First-principles data

We ran ωB97M(2)//PBE0-D3(BJ) on the gas-phase reaction GaMe2(CF3) → GaMe(CF3) + Me (remark: not checked against measurements) and found that its bond dissociation enthalpy at 298 K is 327.1 kJ/mol.

We ran PBE0-D3(BJ) on the gas-phase reaction AlMe2F → AlMeF + Me (remark: not checked against measurements) and found that its bond dissociation enthalpy at 298 K is 334.9 kJ/mol and its reaction entropy at 298 K and 1 bar is 144 J/(mol K).

When the gas-phase reaction ZnMe(NMe2) → ZnMe + NMe2 is calculated with ωB97M-V//PBE0-D3(BJ) (remark: not checked against measurements), the bond dissociation enthalpy at 298 K is 288.1 kJ/mol, the Gibbs energy of reaction at 298 K and 1 bar is 240 kJ/mol, the Gibbs energy of reaction at 500 K and 1 bar is 206 kJ/mol and the Gibbs energy of reaction at 700 K and 1 bar is 172 kJ/mol.

We ran ωB97M-V//PBE0-D3(BJ) on the gas-phase reaction ZnCl(SMe) → ZnCl + SMe (remark: not checked against measurements) and found that its bond dissociation enthalpy at 298 K is 317.5 kJ/mol, its Gibbs energy of reaction at 298 K and 1 bar is 274 kJ/mol, its Gibbs energy of reaction at 500 K and 1 bar is 243 kJ/mol and its Gibbs energy of reaction at 700 K and 1 bar is 213 kJ/mol.

When the gas-phase reaction InMe2Ph → InMe2 + Ph is calculated with ωB97M(2)//PBE0-D3(BJ) (remark: not checked against measurements), the bond dissociation enthalpy at 298 K is 318.9 kJ/mol.

When the gas-phase reaction Ti(OMe)4(NMe3) → Ti(OMe)4 + NMe3 is calculated with r2SCAN-D4//PBE0-D3(BJ) (remark: not checked against measurements), the bond dissociation enthalpy at 298 K is 59.7 kJ/mol.

We ran PBE0-D3(BJ) on the gas-phase reaction MoI4 → MoI3 + I and found that its bond dissociation enthalpy at 298 K is 221.4 kJ/mol and its reaction entropy at 298 K and 1 bar is 145 J/(mol K).

When the gas-phase reaction LuEt3 → LuEt2 + Et is calculated with PBE0-D3(BJ) (remark: not checked against measurements), the bond dissociation enthalpy at 298 K is 253.8 kJ/mol and the reaction entropy at 298 K and 1 bar is 209 J/(mol K).

We ran ωB97M(2)//PBE0-D3(BJ) on the gas-phase reaction Ga(guan) → Ga + guan (guan: N,N'-diisopropyl-2-dimethylamidoguanidinato) (remark: not checked against measurements) and found that its bond dissociation enthalpy at 298 K is 367.8 kJ/mol.

We ran PBE0-D3(BJ) on the gas-phase reaction AlCl2(OSiMe3) → AlCl2 + OSiMe3 (remark: not checked against measurements) and found that its bond dissociation enthalpy at 298 K is 526.6 kJ/mol and its reaction entropy at 298 K and 1 bar is 177 J/(mol K).

We ran r2SCAN-D4//PBE0-D3(BJ) on the gas-phase reaction Ga(OMe)3 → Ga(OMe)2 + OMe (remark: not checked against measurements) and found that its bond dissociation enthalpy at 298 K is 329.1 kJ/mol.

We ran ωB97M-V//PBE0-D3(BJ) on the gas-phase reaction SnF4(PMe3) → SnF4 + PMe3 (remark: not checked against measurements) and found that its bond dissociation enthalpy at 298 K is 129.9 kJ/mol, its Gibbs energy of reaction at 298 K and 1 bar is 85 kJ/mol, its Gibbs energy of reaction at 500 K and 1 bar is 52 kJ/mol and its Gibbs energy of reaction at 700 K and 1 bar is 18 kJ/mol.